Computed values

Ca₃TaNb₃N₈ (No. 166) | r²SCAN | quadrupole coupling size (Ta) 82.5 MHz | highest NQR line (Ta) 17.7 MHz | field gradient Vzz (Nb) 1.43 ×10²¹ V/m² | field gradient's asymmetry (Nb) 0.04 | quadrupole coupling size (Nb) 11.1 MHz | highest NQR line (Nb) 1.85 MHz
SrCaPbCl₆ (No. 102) | r²SCAN+rVV10 | quadrupole coupling size (Ca) 0.818 MHz | highest NQR line (Ca) 0.164 MHz | field gradient Vzz (Pb) 5.41 ×10²¹ V/m² | field gradient's asymmetry (Pb) 0.62
CaZnF₅ (No. 15) | r²SCAN | quadrupole coupling size (Zn) 15.7 MHz | highest NQR line (Zn) 4.41 MHz
Li₂LaInO₄ (No. 121) | r²SCAN | quadrupole coupling size (La) 30.4 MHz | highest NQR line (La) 6.52 MHz | field gradient Vzz (In) 3.17 ×10²¹ V/m² | field gradient's asymmetry (In) 0.00 | quadrupole coupling size (In) 59.1 MHz | highest NQR line (In) 9.85 MHz
Cs₂Rb₃CuSb₂ (No. 166) | r²SCAN+rVV10 | quadrupole coupling size (Cu) 47.5 MHz | highest NQR line (Cu) 23.8 MHz | field gradient Vzz (Sb) 1.59 ×10²¹ V/m² | field gradient's asymmetry (Sb) 0.00 | quadrupole coupling size (Sb) 20.9 MHz | highest NQR line (Sb) 6.28 MHz
CaCu₂O₃ (No. 65) | r²SCAN+U | quadrupole coupling size (Cu) 23.3 MHz | highest NQR line (Cu) 12.0 MHz
CuTaS₂ (No. 194) | r²SCAN | quadrupole coupling size (Ta) 837 MHz | highest NQR line (Ta) 179 MHz | field gradient Vzz (S) 2.97 ×10²¹ V/m² | field gradient's asymmetry (S) 0.00 | quadrupole coupling size (S) 4.98 MHz | highest NQR line (S) 2.49 MHz
Ca2Ni3PdGe4 (P-4m2) | r²SCAN | quadrupole coupling size (Pd) 58.1 MHz | highest NQR line (Pd) 17.4 MHz
LaNiGaN (P4/nmm) | r²SCAN | quadrupole coupling size (Ni) 1.36 MHz | highest NQR line (Ni) 0.682 MHz | field gradient Vzz (Ga) -5.60 ×10²¹ V/m² | field gradient's asymmetry (Ga) 0.00 | quadrupole coupling size (Ga) 23.1 MHz | highest NQR line (Ga) 11.6 MHz
SrLa₂IrO₆ (No. 14) | r²SCAN | quadrupole coupling size (Sr) 30.8 MHz | highest NQR line (Sr) 5.12 MHz
CsV2SbO8 (P-3) | r²SCAN | quadrupole coupling size (V) 2.55 MHz | highest NQR line (V) 0.546 MHz | field gradient Vzz (Sb) -0.44 ×10²¹ V/m² | field gradient's asymmetry (Sb) 0.00 | quadrupole coupling size (Sb) 5.78 MHz | highest NQR line (Sb) 1.74 MHz
Na₂Pa₂ZrSe₆ (No. 12) | r²SCAN+rVV10 | quadrupole coupling size (Zr) 10.0 MHz | highest NQR line (Zr) 2.77 MHz